## a-InGaZnO (In:Ga:Zn = 1:4:1), O atom (bonded to 1 In, 2 Ga and 1 Zn; to 2 Ga and 1 Zn without the defect; 2.54 Å from the defect) at an O vacancy (charge 0; the missing O was bonded to 1 In and 2 Ga; nearest metals Ga at 1.3 Å, In at 1.9 Å, Ga at 2.0 Å, Zn at 3.3 Å and Ga at 3.4 Å)
LAK on r2SCAN geometries results
remark: such values missed their lab check; a learned potential made the glass
¹⁷O QCC (C_Q): -3.38 MHz

## monoclinic HfO2, defect pair of a substitutional In impurity at the Hf site and a substitutional In impurity at the Hf site, charge -1, spin 1/2, about C1 symmetry, nucleus: Hf with 7 O at 2.01 to 2.26 Å, 3.65 Å from the atom with the most spin
hybrid DFT (HSE06) results
remark: this charge is never the stable one; the isotropic part lacks core polarization
smallest-magnitude principal value of the ¹⁷⁷Hf hyperfine tensor: -1.67 MHz
¹⁷⁷Hf HFC principal value A_ii (second largest in magnitude): -1.74 MHz
principal component of A(¹⁷⁷Hf) with the largest absolute value: -1.80 MHz

## the aqueous cleavage of the Ge-Ge bond of Ge(GeH3)2(OH)-GeH3 (a cluster model of germanium) by HF with H3O⁺, 3 further explicit waters, etchant at 1 mol/L, its parts already together, associative path
ωB97M-V/SMD//B3LYP-D4 results
remark: this method missed its lab check; the change with temperature is unreliable; ωB97M-V's barriers for Ge and SiGe are far above those from measured etch rates
ΔG‡ at 80 °C (maximum rise in G from the reactants or any prior minimum): 155.7 kJ/mol
base-10 logarithm of the per-bond Eyring rate in s⁻¹ at 80 °C and a pre-associated etchant concentration of 1 mol L⁻¹: -10.2

## zinc-blende AsGa, defect pair of a substitutional O impurity at the As site and a Ga-on-As antisite defect, q = -1
DFT (r2SCAN) results
remark: such values missed their lab check; one k-point can split like atoms by about 0.3 eV
ΔE_B(As 3d) relative to the perfect crystal (initial state, mean of 2 atoms 4.3 Å from the defect centre): -0.09 eV
ΔE_B(As 3d) relative to the perfect crystal (initial state, mean of 2 atoms 5.0 Å from the defect centre): -0.13 eV
ΔE_B(As 3d) relative to the perfect crystal (initial state, mean of 2 atoms 5.1 Å from the defect centre): -0.04 eV
initial-state As 3d BE shift vs. pristine bulk (one atom, 5.3 Å from defect center): -0.36 eV
initial-state As 3d BE shift vs. pristine bulk (one atom, 5.8 Å from defect center): -0.10 eV

## reaction Ir(C2H4)2(Cp)* → Ir(C2H4)(Cp)* + C2H4* on Ir(111) precovered with 7.4 O per nm², cell cross-section 1.61 nm^2
harmonic transition-state theory on optB88-vdW//rev-vdW-DF2 results
remark: the same calculation in rev-vdW-DF2 missed its lab check on clean surfaces' barriers; the barrier may be far too high, as the path may not begin at the reactant's lowest pose; any barrier to entering the layer is left out; DFT didn't follow the whole path; may be too fast, as any rise to the separated fragments isn't counted
base-10 logarithm of the reaction probability per incident gas molecule at 300 °C, if not blocked by the layer: -1.9

## amorphous In-Zn-O with In:Zn = 2:1, O atom (neighbours Zn at 2.17 Å (which has 5 O), In at 2.27 Å (5 O), In at 2.28 Å (5 O), In at 2.30 Å (5 O), In at 2.31 Å (6 O); 2.33 Å from the defect) at an O vacancy (charge 0; the missing O was bonded to 3 In; nearest metals In at 1.7 Å, In at 2.3 Å, In at 2.5 Å, In at 3.0 Å and In at 3.2 Å)
LAK ΔSCF on r2SCAN geometries results
remark: not checked against measurements; a learned potential made the glass; the structure isn't a minimum in HSE06
O 1s BE shift vs. mean O BE of the defect-free film: 0.32 eV

## interstitial O near the interfaces of HfO2 on an interfacial SiO2 layer on Si(110), 4.0 Å into the amorphous HfO2 from interface 3, the second interface of SiO2 with HfO2, bonded to 2 Hf + 1 O at charge 0, bonded to 3 Hf at charge -2
DFT (r2SCAN) results
remark: one site in one model; shallow levels aren't counted; the defect moves or rebonds away from this site; its depth differs with its charge
thermodynamically stable charge state across the entire band gap of Si: -2 e

## single Ge-for-Co substitution 1.9 Å under the mixed Co–Si termination of CoSi2(110)
RPBE on rescaled rev-vdW-DF2 geometries results
remark: the same calculation in rev-vdW-DF2 missed its lab check on pure metals; metastable, as a structure with a displaced host atom lies lower
E_f(Ge_Co) vs. solid Ge and FM bulk Co: 2.31 eV
E_seg (vs. equivalent site 3.8 Å deep, negative when this site is preferred): -0.11 eV